According to GGA-PBEsol, SrTh2N2F4 in I4/mmm (temperature: 300) has a lattice thermal conductivity along the most conductive direction at 300 K from the Boltzmann transport equation with PBEsol of 7.92 W/(m·K), a phonon thermal conductivity κph in the direction where it is lowest, from the Boltzmann equation with the PBEsol functional at 300 K of 2.41 W/(m·K), a κL,max/κL,min at 300 K from the PBEsol phonon BTE of 3.29, a directionally averaged isotopically pure lattice thermal conductivity κ_lat at 300 K from the Boltzmann transport equation with the PBEsol functional of 6.09 W/(m·K), a mean relative phonon linewidth at 300 K (BTE, PBEsol) of 3.1 % and a ratio of off-diagonal to total phonon thermal conductivity at 300 K in a PBEsol BTE calculation of 6 %.